Calculated properties

According to BEEF-vdW, a neutral Ni-on-Al antisite (next to 6 Al, 6 Ni and 2 Rh) in RhNi4CuAl6 [Amm2] (24-atom cell, from the pure elements) (remark: doubtful: it includes the strain energy of another functional's geometry) has a ΔE_f of 1.08 eV.